Simulation summary

Q: What does DFT-PBEsol give for TaNb3Mo [P-1]?
A: The DOS near E$_{F}$ (about ±0.2 eV) is 1.127 states/eV per atom, the G$_{VRH}$ is 47.93 GPa, the Hill Young's modulus E$_{H}$ is 133.3 GPa, the isotropic Poisson ratio (VRH) is 0.390, the speed of sound (longitudinal, polycrystalline) is 4.963 km s⁻¹ and the polycrystalline transverse sound velocity is 2.105 km s⁻¹.

Task: estimate the DFT-PBEsol result for a neutral Mn vacancy (V$_{Mn}$) in AgMnO$_{2}$ [C2/m, no. 12] (pure-element reservoirs, 36-atom supercell) (remark: not the ground state).
Answer: E$_{f}$ 1.5 eV

Task: estimate the r2SCAN+rVV10 result for the (11$\bar{2}$0) facet of CaYTeSe [R3m, no. 160] (film thickness 4.2 Å).
Answer: vacuum work function 2.7 eV

Q: What does HISS give for ordered SrAg$_{2}$Sb$_{0.5}$As$_{1.5}$ [P$\bar{4}$m2, no. 115]?
A: The DOS near E$_{F}$ (about ±0.4 eV) is 0.193 states/eV per atom.

Q: What does DFT-r2SCAN give for a neutral Cu vacancy in Ir4CuGa3 [I4/mmm] (32-atom cell)?
A: The DOS near E$_{F}$ (about ±0.4 eV) is 0.373 states/eV per atom.

Q: What does DFT-r2SCAN give for neutral interstitial N (N$_{i}$) in Hf$_{4}$ZrC$_{4}$N [R3m, no. 160] (calculated in a cell of 40 atoms)?
A: The largest atomic shift in the host crystal is 0.164 Å.

Task: estimate the r2SCAN+D3(BJ) result for PtSTe [C2/m].
Answer: DOS near E$_{F}$ (about ±0.4 eV) 0.260 states/eV per atom

Q: What does OFR2 give for the (100) facet of La$_{2}$Cu$_{2}$O$_{5}$ [C2/m, no. 12] (film thickness 6.1 Å)?
A: The calculated band-gap energy is 0.0 eV.

Task: estimate the TM result for Ti$_{3}$Pd$_{3}$Ge$_{2}$Si [P$\bar{6}$2m, no. 189] (remark: doubtful: it includes the strain energy of another functional's geometry).
Answer: ΔE$_{f}$ -0.8 eV per atom

Q: What does HISS give for the (100) surface of BaCuPS4 [I-4] (16.9 Å film)?
A: The calculated minimum vertical band gap is 3.818 eV.

Q: What does DFT-PBEsol give for Zn replacing Pt (Zn$_{Pt}$) (11-fold site) in diplatinum silicide [P31m, no. 157] (1-in-18 replacement)?
A: The ΔE$_{sub}$ is 0.3 eV.

Task: estimate the OFR2 result for the (110) surface of ScRuNiZn [F-43m] (4.3 Å film).
Answer: vacuum work function 3.4 eV

Task: estimate the DFT-r2SCAN result for YMn2Pd9 [P4/mmm] (remark: not the ground state).
Answer: lattice parameter a 3.988 Å and lattice constant c 11.80 Å

Task: estimate the DFT-HSE06 result for B replacing C (B$_{C}$) in monoclinic AgCNS (1-in-8 replacement) (remark: doubtful: it includes the strain energy of another functional's geometry).
Answer: ΔE$_{sub}$ 1.2 eV

Q: What does optB88-vdW give for a (100) film of Rb$_{3}$NiO$_{2}$ (thickness of about 9 Å, with substitution of the outermost Rb by K)?
A: The maximum local spin moment is 0.803 μB.

Q: What does DFT-r2SCAN give for Te substituting for Br (site 2 of 2) in CaHBr2 [P-1] (1 in 16)?
A: The M$_{tot}$ per cell is 1 μB and the maximum local spin moment is 0.640 μB.

Task: estimate the DFT-PBEsol result for the (100) facet of Pt$_{2}$Cu [Cmcm, no. 63] (film thickness 7.5 Å).
Answer: vacuum work function 5.3 eV

Task: estimate the HSE06+D3 result for WMoSSe3 [P2/m].
Answer: V/N 20 Å3/atom

Task: estimate the DFT-r2SCAN result for RhCo$_{3}$ [P4/mmm, no. 123].
Answer: magnetic moment per atom 1.6 μ_B/atom

Task: estimate the DFT-HSE06 result for the (100) surface of La3Ni2N3P2 [I4/mmm] (7.5 Å film).
Answer: calculated band-gap energy 0.0 eV

Q: What does DFT-HSE06 give for ordered MgHf$_{0.5}$Zr$_{0.5}$Rh$_{2}$ [P4/mmm, no. 123]?
A: The DOS near E$_{F}$ (about ±0.4 eV) is 0.193 states/eV per atom.

Q: What does optB88-vdW give for Y replacing La (Y$_{La}$) in LaCu$_{2}$Zn$_{4}$ [I4/mmm, no. 139] (1-in-4 replacement) (remark: doubtful: it includes the strain energy of another functional's geometry)?
A: The ΔE$_{sub}$ is -0.2 eV.

Q: What does MS0 give for a neutral Ge antisite on the Rh site (Ge$_{Rh}$) (5-fold site) in Rh$_{5}$Ge$_{7}$ [I4mm, no. 107] (in the germanium-rich limit, using a cell of 36 atoms) (remark: doubtful: it includes the strain energy of another functional's geometry)?
A: The E$_{f}$ is 1.7 eV.

Q: What does DFT-PBEsol give for ZrNi8 [I4/mmm]?
A: The DOS near E$_{F}$ (about ±0.4 eV) is 1.365 states/eV per atom, the spin polarisation in the vicinity of the Fermi level is -31.62 % and the maximum local spin moment is 0.335 μB.